When a two-dimensional (2D) nanosheet of germanium diselenide (GeSe2) is calculated with HSE06, the EA is 4.10 eV. We ran PBEsol on a sheet of Ge2SSe and found that its EA is 3.60 eV.